Q: What does r2SCAN with HSE06 band edges give for a Mg_Be center in BeMgO2 [Pna21] (in the growth that favours it most)?
A: The formation energy (charge 0, Fermi level at VBM) is 0.76 eV.

Q: What does r2SCAN with HSE06 band edges give for interstitial H in BaZn(BO3)F [P-6] (in the growth that favours it most)?
A: The formation energy (charge +1, Fermi level at VBM) is -1.55 eV and the formation energy (charge -1, Fermi level at VBM) is 4.93 eV.